Calculated properties

the Boltzmann equation for a metal (r²SCAN, scaled by Ziman's formula, with PBEsol's spin-orbit correction) run on AcGe2 in I41/amd finished: ρ_ph(77 K) from Ziman's formula (r2SCAN, with any SOC correction) = 14.16 μΩ-cm
the Boltzmann equation for a metal (r²SCAN, scaled by Ziman's formula, with PBEsol's spin-orbit correction) run on Si3Te4 in No. 166 finished: ρ_ph(77 K) from Ziman's formula (r2SCAN, with any SOC correction) = 14.03 μΩ-cm
the Boltzmann equation for a metal (r²SCAN, scaled by Ziman's formula, with PBEsol's spin-orbit correction) run on OsRu2V5 in No. 139 finished: ρ_ph(77 K) from Ziman's formula (r2SCAN, with any SOC correction) = 3.65 μΩ-cm
the Boltzmann equation for a metal (r²SCAN, scaled by Ziman's formula, with PBEsol's spin-orbit correction) run on rock salt SbSc finished: ρ_ph(77 K) from Ziman's formula (r2SCAN, with any SOC correction) = 2.36 μΩ-cm